First-principles data

Fe (space group Fm-3m), (001) surface, 8.5 Å film / r²SCAN / electronic density of states near the Fermi level (within about 0.2 eV) 0.805 states/eV per atom / spin polarization near E$_{F}$ -65.66 % / largest atomic spin magnetic moment 2.976 Bohr magnetons
NbSnSe$_{2}$Te$_{2}$ (space group P2/m, monoclinic), ultrathin sheet, 2 layers / PBE+D3(BJ) / electronic density of states near the Fermi level (within about 0.2 eV) 0.352 states/eV per atom